First-principles data

| formula | space group | case | theory | remark | result |
|---|---|---|---|---|---|
| gas-phase ion-pair formation e⁻ + NiCp(OH) → Ni(OH)⁺ + Cp⁻ + e⁻ | - | - | CCSD(T)//ωB97X-D3(BJ) | not checked against measurements | thermochemical threshold energy at 0 K 10.46 eV |
| zinc-blende gallium(III) arsenide | F-43m | interstitial W (W_i), net spin 2 μB at charge +2 and 1 μB at charge +1 | r²SCAN + one-dimensional multiphonon theory with HSE06 coupling | from an extrapolated curve; such values missed their lab check badly, and real capture can be far faster | direct multiphonon capture cross-section at 300 K (hole capture at charge +1) 4.1e-16 cm² |
| (-111) HfF4 surface | - | reaction HfH* + F* + SiH4(g) → HfH2* + SiH3F(g) at a top Hf atom (originally bonded to 6 F), 1.78 nm² cell | rev-vdW-DF2//r²SCAN+rVV10 | not checked against measurements | reaction energy of the ligand's uptake 0.99 eV |
| substrate-free ultrathin HfO2 film (polar orthorhombic Pmn21 parent phase, (011) orientation, 5 cation layers) | - | indexed on a 3.4 × 5.1 × 3.8 Å cell, with 2 × (O replaced by NH) on each face per 43 Å² cell | r²SCAN on r²SCAN+rVV10 geometries | not checked against measurements; includes the effect of the field from its faces' net charge; it may have no barrier to the lower form; rough, as the bare film leaves this phase; only metastable | energy change from the bare film (per O replaced by NH, taking up NH3 and giving off H2O, negative if favorable) 2.066 eV |
| silicon carbide (SiC) | F-43m | in uniaxial strain normal to (110), lateral lattice held | RPBE | not checked against measurements | ideal strength in uniaxial strain (first peak of the true stress) 51.2 GPa; engineering tensile strain at the peak stress 24 % |
| diamond-cubic germanium | - | substitutional Ru impurity (Ru_Ge), at the measured lattice, charge -1, spin 1/2, about C3v symmetry, nucleus: Ge with 4 Ge at 2.44 to 2.45 Å, 8.08 Å from the atom with the most spin, mean of 3 alike | r²SCAN on HSE06 geometries | sensitive to the k-mesh; the isotropic part lacks core polarization | isotropic ⁷³Ge hyperfine coupling a -10.6 MHz; axial ⁷³Ge hyperfine coupling b (A∥ = a + 2b) -0.28 MHz |
| beta-silicon nitride | - | C–Ge defect pair (C_Si–Ge_Si), in its lowest form at each charge | HSE06 hybrid DFT | not checked against measurements | relaxation volume (charge -1, Fermi level at the valence band top) 0.0 Å³; relaxation volume (charge -1, Fermi level at the conduction band bottom) -2.2 Å³ |
| amorphous Ga-Zn oxide (Ga:Zn = 5:1) | - | Ga atom (bonded to 5 O; 3.21 Å from the defect) at an O vacancy (charge +2; the missing O was bonded to 2 Ga and 1 Zn; nearest metals Zn at 2.1 Å, Ga at 2.4 Å, Ga at 2.6 Å, Ga at 2.9 Å and Ga at 3.2 Å) | r2SCAN meta-GGA | such values missed their lab check; a learned potential made the glass | quadrupole coupling C_Q of ⁷¹Ga 13.0 MHz; field-gradient asymmetry η 0.69 |
| a-GaZnO (Ga:Zn = 1:5) | - | O atom (bonded to 4 Zn; 2.52 Å from the defect) at an O vacancy (charge +2; the missing O was bonded to 1 Ga and 2 Zn; nearest metals Zn at 1.8 Å, Zn at 1.8 Å, Ga at 2.9 Å, Zn at 3.1 Å and Zn at 3.5 Å) | HSE06 on r²SCAN geometries | such values missed their lab check; a learned potential made the glass | quadrupole coupling C_Q of ¹⁷O 4.30 MHz |
| amorphous InGaZnO_x (In/Ga/Zn molar ratio 1/1/4) | - | Zn atom (bonded to 5 O; 2.53 Å from the defect) at interstitial H (charge +1; as a hydroxyl; nearest metals Zn at 2.4 Å, In at 2.5 Å, Zn at 2.5 Å, In at 2.6 Å and Zn at 2.7 Å) | LAK on r²SCAN geometries | such values missed their lab check; a learned potential made the glass; includes a lasting rearrangement of the glass | quadrupole coupling C_Q of ⁶⁷Zn -24.4 MHz |
| polar orthorhombic (Pca21) Hf0.5Zr0.5O2 with Al on 6.25% of the cation sites and Cl on 3.12% of the anion sites | - | stress-free, one quasi-random Hf15Zr15Al2O62Cl2 cell, single domain, axis 1 the long one and 3 along the polarization as counted from fluorite | DFT (PBEsol) | not checked against measurements | elastic constant C11 288 GPa; elastic constant C22 359 GPa; elastic constant C33 356 GPa; elastic constant C23 118 GPa; elastic constant C13 78 GPa; elastic constant C12 113 GPa |
| lanthanum and hydrogen co-doped monoclinic ZrO2 (P21/c) with cation-site and anion-site dopant fractions of 3.12% and 1.56% respectively | - | stress-free, one quasi-random Zr31LaO63H cell | r²SCAN+rVV10 | not checked against measurements | shortest edge of the pseudocubic cell 5.145 Å; middle edge of the pseudocubic cell 5.244 Å; longest edge of the pseudocubic cell 5.297 Å |
| single Ca atom on freestanding monolayer 1H-WS2 with one W and its six coordinating S atoms removed | - | - | RPBE on r²SCAN+rVV10 geometries | not checked against measurements; the empty opening is metastable; leaving the opening costs more | barrier to pass through the sheet from where it lands 0.72 eV |
| reaction Ir(cod)(Cp)* → Ir(cyclo[CCHCHCHCH])(cod)* + H* on Ir(211) precovered with 7.7 NH per nm² | - | 1.82 nm² cell, cod: 1,5-cyclooctadiene | rev-vdW-DF2 | - | C-H distance in the transition state (breaking bond) 1.22 Å; magnitude of the transition state's imaginary frequency (rigid slab) 39 cm-1; net Bader charge on the adsorbate in the transition state 0.05 e; zero-point correction to the forward barrier -0.10 eV |
| tungsten carbide (WC) | P-6m2 | Hf in solid solution, rich limits set by the pure elements or spontaneous vacancies, ignoring other compounds | optB86b-vdW on r²SCAN geometries | the same calculation in r2SCAN missed its lab check; may not be converged with the cell's size; this route is in doubt | equilibrium activation energy of diffusion by W vacancies, from its most stable site (W-rich) 9.90 eV; equilibrium activation energy of diffusion by W vacancies, from its most stable site (C-rich) 9.41 eV |
| Al2O3 on As-terminated In0.5Ga0.5As(001) | - | added As atom (bonded to 3 As at 2.46 to 2.48 Å; 8.1 Å into the In0.5Ga0.5As from the interface) at As on Ga's site with added H (charge +1; 8.8 Å into the In0.5Ga0.5As from the interface) in a stack | HSE06 ΔSCF | atoms' shifts narrowly missed their lab check; one small model of the interface; the alloy is an ordered stand-in | core-level As 3d binding-energy shift (relative to the mean line inside the In0.5Ga0.5As without the defect) 1.33 eV |
| amorphous InGaZnO4 generated with a cooling rate of 270 K/ps | - | O atom (bonded to 1 Ga and 2 Zn; 3.00 Å from the defect) at an O vacancy with one H 2.1 Å away (charge -1; as H on metal; the missing O was bonded to 1 Ga and 3 Zn; the metals nearest to the vacant site are Ga at 1.7 Å, Zn at 1.8 Å, Zn at 2.0 Å, Zn at 2.6 Å and Zn at 2.7 Å) | HSE06 on r²SCAN geometries | such values missed their lab check; a learned potential made the glass; it may ionize in a larger cell; metals trap two of the electrons, and in HSE06 such forms are almost never as stable as charge +1; includes a lasting rearrangement of the glass | quadrupole coupling C_Q of ¹⁷O -4.57 MHz |
| bilayer of a-Al2O3 on top of a-In3GaZn2O8 | - | model's 48 O atoms bonded to three Al in the amorphous Al2O3 in a stack | PBEsol on HSE06 geometries | atoms' shifts narrowly missed their lab check; one small model of the interface | mean initial-state O 1s binding-energy shift (relative to the mean line inside the amorphous Al2O3) 0.04 eV; lowest initial-state O 1s binding-energy shift (relative to the mean line inside the amorphous Al2O3) -1.05 eV; highest initial-state O 1s binding-energy shift (relative to the mean line inside the amorphous Al2O3) 0.78 eV |
| gaseous SbMe2(NHtBu) | - | name: (tert-butylamido)dimethylantimony | ωB97M-V without VV10//ωB97X-D3(BJ) | not checked against measurements | mean static electronic polarizability 19.2 Å³ |
| low-cristobalite SiO2 (101) facet terminated by single silanols at 4.9/nm² | - | Ga atom (in a molecule with no bond to the surface; bonded to C) of intact adsorbed GaMe, coverage 0.61 per nm² | HSE06 ΔSCF on r²SCAN+rVV10 geometries | not checked against measurements; at best metastable, as a reacted form is lower | core-level Ga 2p3/2 binding-energy shift (relative to Ga bonded to C in gaseous GaMe) -1.59 eV |
| Y monomer on bare MgO(100) | - | - | transition-state theory on r²SCAN+rVV10 | this method missed its lab check on barriers | rate per path of hopping in the easiest direction (25 °C) 1.0 s⁻¹; rate per path of hopping in the easiest direction (100 °C) 280 s⁻¹; rate per path of hopping in the easiest direction (250 °C) 180000 s⁻¹; rate per path of hopping in the easiest direction (400 °C) 6.2e+06 s⁻¹ |
| MgZn3Se4 | P-43m | Cu on Mg's site, an ordered alloy | G0W0 from r²SCAN + r²SCAN relaxation energies | less sure for a partly filled d or f shell; the host's gap may be too narrow; not converged with the cell's size; not checked against measurements | transition level above valence band (0/-1) 1.26 eV |
| amorphous SiC:H with a hydrogen content of 42 at.% (simulation cell Si40C44H60) | - | reaction Si-H + H2S → Si-SH + H2 of one molecule with one Si-H bond, at one 1.49 Å bond picked for a low transition state, with the attacked Si bonded to 1 H and 3 C, and the leaving H to 1 Si | r²SCAN on r²SCAN+rVV10 geometries | not checked against measurements; the glass is a bond-switching model | energy of the molecule beside the bond before it reacts (relative to the free gas and the empty glass) 0.32 eV |
| bare AlN(10-10) surface | - | surface Al atom (bonded to 3 N, and to Si of the adsorbate; 0.1 Å above the adsorbate-free surface's top heavy atom) beside the adsorbed product of the step Si2Cl6 → SiCl3* + SiCl3* (SiCl3 = trichlorosilyl), coverage 1.08 per nm² | r²SCAN on r²SCAN+rVV10 geometries | the product may have lower forms | Bader charge of Al (ground state) 2.32 e; Bader charge of Al (with the core hole, counting its charge) 2.11 e |